compound & space group & theory & formation energy [eV atom⁻¹] \\
\hline
trigonal Cs$_2$LiGaCl$_6$ & P$\bar{3}$m1 & r2SCAN+rVV10 & -2.00 \\
Co2AsP & Pmc21 & DFT-r2SCAN & -0.32 \\
hexagonal CaAu$_6$Zn$_4$ & P$\bar{6}$m2 & DFT-r2SCAN & -0.36 \\
monoclinic vanadium(III) phosphate (VPO$_4$) & Cc & r2SCAN+U & -2.48 \\
monoclinic Pd$_3$Bi$_2$Sb$_2$ & C2/m & DFT-r2SCAN & -0.25 \\
orthorhombic YMg$_6$Cu$_6$ & Immm & DFT-r2SCAN & -0.10 \\
triclinic C$_{32}$H$_{26}$N$_2$ & P$\bar{1}$ & r2SCAN+rVV10 & 0.03 \\
monoclinic Cs$_2$Pa$_3$IrO$_{12}$ & C2/m & DFT-r2SCAN & -2.71 \\
Y7GeS5 & Cmcm & DFT-r2SCAN & -1.93 \\
monoclinic Ni$_3$PtTe$_8$ & C2/m & r2SCAN+rVV10 & -0.28 \\
hexagonal Ti$_6$RuTe$_2$ & P$\bar{6}$2m & DFT-r2SCAN & -0.48 \\
triclinic C$_{20}$H$_{14}$F$_4$O$_4$ & P$\bar{1}$ & r2SCAN+rVV10 & -0.37 \\
Li3PaI2Cl6 & C2/m & r2SCAN+rVV10 & -1.86 \\
orthorhombic FeBrCl$_2$ & Imma & r2SCAN+U+rVV10 & -0.85 \\
tetragonal K$_4$Ag$_3$Cl$_{10}$ & I4/mmm & r2SCAN+rVV10 & -1.43 \\
tetragonal Mo$_4$Al & I4/m & DFT-r2SCAN & -0.12 \\
Tl3Ce2USe6 & C2/m & r2SCAN+rVV10 & -1.45 \\
tetragonal Hf$_2$ZrGa$_4$ & I4/mmm & DFT-r2SCAN & -0.51 \\
tetragonal Y$_2$RuSnC & P4/mmm & DFT-r2SCAN & -0.55 \\
triclinic Li$_6$Np$_2$O$_7$ & P$\bar{1}$ & r2SCAN+U & -2.65 \\
orthorhombic Pd$_2$ZnIn$_2$ & Immm & DFT-r2SCAN & -0.46 \\
RbOsHBr6 & P1 & r2SCAN+rVV10 & -0.61 \\
rhombohedral BaPdPtAl & R3m & DFT-r2SCAN & -0.87 \\
YPdAsO & P4/nmm & DFT-r2SCAN & -1.99 \\
tetragonal Sr$_2$AuAl$_7$ & P4mm & DFT-r2SCAN & -0.41 \\
tetragonal IrZnGe & P4/nmm & DFT-r2SCAN & -0.25 \\
RbKZn2As2 & P-3m1 & r2SCAN+rVV10 & -0.58 \\
rhombohedral NaBa$_3$SbS$_6$ & R$\bar{3}$c & r2SCAN+rVV10 & -1.67 \\
Mg2SiTe4 & I-42m & r2SCAN+rVV10 & -0.59 \\
Y2MnNpO8 & C2/m & DFT-r2SCAN & -3.01 \\
tetragonal La$_2$Pt$_3$AlSn$_4$ & P$\bar{4}$m2 & DFT-r2SCAN & -0.89 \\
monoclinic CoNi$_2$As$_4$ & C2/m & DFT-r2SCAN & -0.23 \\